Simulation summary

Calculations on the etch step CH3Cl(g) → CH3 (on 1 O) + Cl (on 1 W) (CH3Cl breaking its C-Cl bond) on clean m-WO3(001) (surface unit cell of 1.08 nm²) with HSE06-D3(BJ)//r2SCAN+rVV10 (remark: not checked against measurements) yield an activation barrier (from the adsorbed state) of 2.14 eV, a transition-state energy (relative to the separated reactants) of 1.46 eV, a reverse barrier of 1.53 eV and an overall barrier (largest rise from any state to a later one) of 2.14 eV.
Calculations on the reaction Cl* + H* → HCl(g) (recombinative desorption) at neighbouring atoms of two dimers in one row (Si-Cl and Si-H) on otherwise H-covered Si(001)-2×1 under +3.0% in-plane strain (surface cell area 2.51 nm²) with r2SCAN+rVV10 (remark: this method missed its lab check on barriers) yield an activation barrier of 2.97 eV, a reverse barrier (from the adsorbed products) of 0.07 eV and an overall barrier (largest rise from any state to a later one, desorption included) of 3.11 eV.
Calculations on the reaction C5H7O2* + H2 → Hacac + H* at a full inhibitor layer of acetylacetone (enol) (bound by Hacac + NH2* → C5H7O2* + NH3; 3.4 per nm²) on amorphous Si3N4 with 4.3 NH2 and 4.3 NH per nm² (1.16 nm² cell) with HSE06-D3(BJ)//r2SCAN+rVV10 (remark: r2SCAN+rVV10 missed its lab check on layers' densities and losses; a higher saddle may lie on the way; its edge-sharing tetrahedra may be unusually reactive; one patch of a glass that a learned potential made; the slab has a lower form) yield an activation barrier (from the adsorbed state) of 2.06 eV and a transition-state energy (relative to the separated reactants) of 1.97 eV.
With r2SCAN+rVV10, we obtain for the reaction Mo(NMe2)4 → C8H23MoN4* + H* (by C-H scission; Mo(NMe2)4 = tetrakis(dimethylamido)molybdenum) at a full inhibitor layer of butanethiol (bound by BuSH → C4H9S* + ½ H2; 5.9 per nm²), less one molecule per cell, on clean Mo(110) surface (1.54 nm² surface unit cell) (remark: not checked against measurements; a higher saddle may lie on the way; an unconfirmed saddle; its electronic state is in doubt) an activation barrier (from the adsorbed state) of 3.26 eV.